Calculated properties

compound & space group & observed & theory & remark & result \\
\hline
LaHgBi2 & P4/nmm & - & r2SCAN & - & net spin moment 0.0 μB/atom \\
AgBr2 & C2/m & - & LDA & - & density 5.85 g/cm^3; DOS(E_F) 0.53 per eV per atom \\
Li2O2 (lithium peroxide) & P-1 & - & r2SCAN, of the electrons alone, at long wavelengths & - & refraction index 1.653; optical birefringence 0.302 \\
LiMnP & P4/nmm & - & HSE06 & - & calculated E_g 1.3 eV \\
Zr2MoTc3 & P6_3/mmc & - & r2SCAN & - & E_hull (compound itself excluded from the hull) 32 meV/atom; DOS(E_F) 1.08 per eV per atom \\
KTlTe2 & P-6m2 & - & r2SCAN+rVV10 & without LO-TO splitting & maximum zone-center phonon frequency (no LO-TO splitting) 177 cm⁻¹ \\
PtAlGe & Pnma & - & PBEsol & - & calculated E_g 0.0 eV \\
LiSn6Te2 & P-3m1 & - & PBEsol & - & density 6.52 g/cm^3; DOS(E_F) 0.49 per eV per atom \\
Hf3IrAu2Al3 & P3m1 & - & r2SCAN & - & volume 18 Å3/atom \\
blue gold (AuIn2) & - & resistivity 6.3 μΩ cm (273 K) & r2SCAN & - & bulk resistivity at room temperature 8 μΩ-cm \\
Na3SbS4 & I-43m & - & r2SCAN & - & density 2.87 g/cm^3; E_hull (compound itself excluded from the hull) 5 meV/atom; cohesive energy (E_coh) 3.13 eV/atom \\
cubic perovskite thallium manganese chloride & - & TlMnCl3 (phase not stated): density 4.856 g/cm³ (298 K, from lattice constants) & r2SCAN+U+rVV10 & - & density 4.89 g/cm^3; E_hull (compound itself excluded from the hull) 16 meV/atom \\